Computed values

Task: estimate the rev-vdW-DF2 result for AlCl adlayer on Al-terminated Al3Ti(110) (A = 1.4 nm²) (remark: the surface itself rearranges).
Answer: work function at an adsorbate density of 8.6 nm⁻² 5.36 eV, q_Bader per adsorbate (average, 8.6 nm⁻²) -0.17 e, work function at an adsorbate density of 11.4 nm⁻² 5.94 eV and q_Bader per adsorbate (average, 11.4 nm⁻²) -0.14 e

Q: What does LAK + Boltzmann transport give for F/NiSi(010), MnP-type substrate, one adsorbed F atom per cell (periodic surface cell of 114 Å²) (remark: the same calculation in r2SCAN missed its lab check on pure metals)?
A: The 1 - p (0 for a specular surface) is 0.567, the excess resistivity × film thickness per surface, thick-film limit, mean over current directions is 12.32 μΩ cm nm, the (ρ_film − ρ0)·t/2 for a thick film with two identical surfaces, j ∥ [100] is 8.81 μΩ cm nm, the (ρ_film − ρ0)·t/2 for a thick film with two identical surfaces, j ∥ [001] is 15.85 μΩ cm nm, the σd (diffuse scattering, per defect) is 19.0 Å² and the Δ(ρt)/nd with nd in nm⁻² (clean surface as reference) is 4.14 μΩ cm nm.

Q: What does ωB97X-D3(BJ) give for gaseous B(NCO)3⁺ (doublet, cation of: tris(isocyanato)borane)?
A: The E_ZPE is 1.214 eV.

Task: estimate the r2SCAN + Landauer transport result for C at 12.3 atoms per nm² sandwiched between hcp Ru(0001) leads (from bottom to top, no twist between close-packed directions) (remark: this method missed its lab check on sharp joins of pure metals; an idealized interface).
Answer: RA 0.554 fΩ m², mean reflection coefficient for electrons 48.5 % and area-normalised Landauer conductance, G/A 0.8746 ×10¹⁵ S/m²